Computed values

According to r2SCAN and HSE06, Al<sub>2</sub>MnS<sub>2</sub>Se<sub>2</sub> (C2) has a largest ω<sub>LO</sub> among the polar modes of 472 cm-1.
At the r²SCAN level, olivine-type CaGeMgO<sub>4</sub> (remark: without LO-TO splitting) shows a highest Γ-point phonon frequency of 778 cm-1.